Simulation summary

pyridine adsorbed on α-cristobalite SiO2(101) with 4.9 Cl per nm², molecular adsorption, coverage 0.61 nm⁻²
functional: r2SCAN+rVV10
closest-contact distance between adsorbate H and surface Cl atoms not bonded to each other: 2.81 Å